Calculated properties

4H-C with a thickness of 10 µm and a doping concentration of 1 × 10^16 cm^-3 / VASP (PBE) / electrical breakdown voltage 2120 V / electron drift velocity vd at breakdown 1.36 10⁷ cm/s
CuAl2-type Ta2Ni / r2SCAN / total magnetic moment per atom 0.00 Bohr magnetons per atom
GaAs with 2×10¹⁶ cm⁻³ Ge at +0.6% strain / VASP (r²SCAN) (remark: the next with an even envelope) / splitting ΔE to the next level 19.1 meV
Si: silicon with 1 B and 3 N added, and 3 Si removed, structure a7d4b9 / our DFT code (PBEsol) / total energy change from the initial state 1.15 eV
AcCuSe2 (space group P21/c, no. 14) / HSE06 / calculated min. direct gap 1.77 eV
Y2Pd2In (space group P4/mbm, no. 127) / r2SCAN / total magnetic moment per atom 0.00 Bohr magnetons per atom
SiO2: α-quartz with 1 N and 1 O added, in charge state −2, structure 5c9a3c / our DFT code (PBEsol) / total energy change from the initial state -0.29 eV
AuPbSn (space group P63mc, no. 186) / r²SCAN+rVV10 / mean atomic volume 27.0 A^3/atom
PdBi2 (space group I4/mmm), (001) surface / r²SCAN+rVV10 / vacuum work function 3.82 eV
BiCdO2Cl (space group P21/m, no. 11) / r²SCAN+rVV10 / calculated bandgap 3.23 eV
simulated SiBr4 / our DFT code (PBE-D3) / crystal lattice energy 62.2 kJ mol⁻¹ / molar volume 102 cm³/mol / ρ_calc 3.41 g/cm³
singly negative NV centre with tin on three back sites in zinc-blende SiC subjected to a lattice strain of (+0.1, +0.1, −1) percent / our DFT code (PBE, 216 sites) / fine-structure parameter D 1022 MHz / ¹³C isotropic hyperfine constant a at the C1 site 76.5 MHz / electron–nuclear dipolar coupling b for the ¹³C nucleus at C1 20.6 MHz
ZnO grown at 1000 °C (anion share 1) with Li at a doping level of 10^15.4 cm⁻³ / our DFT code (r²SCAN) / Fermi energy εF at a temperature of 300 K 0.268 eV / log10 concentration at the solubility limit (at./cm³) 20.86 / dopant supersaturation -2.00 eV
PtIrCl8 (space group C2/m, no. 12) / HSE06 / calculated bandgap 1.99 eV
LaThN2 (space group R-3m, no. 166), (10-14) slab / PBE / vacuum work function 1.73 eV
BaGa (space group Cmcm, no. 63) / r²SCAN+rVV10 / mean atomic volume 34.1 A^3/atom